compound & space group & theory & result \\
\hline
YPtP & P-6m2 & r2SCAN meta-GGA & atomic volume 19.0 A^3/atom \\
Ag$_{5}$Cu$_{3}$ & P4/mmm, #123 & GGA-PBEsol & lowest zone-centre optic mode frequency (negative when imaginary) 52.26 1/cm; 300 K lattice-scattering resistivity in the basal plane 2.560 uOhm cm; c-axis electron-phonon resistivity at 300 K 2.450 uOhm cm; λ$_{e}$-ph 0.157; average distance an electron travels between collisions at 300 K 34.58 nm \\
Y$_{2}$NiZn & Amm2, #38 & HISS & theoretical bandgap 0.00 eV \\
Zn$_{2}$HgGe$_{3}$As$_{6}$ & C2, #5 & GGA-PBEsol & compression modulus 65 GPa \\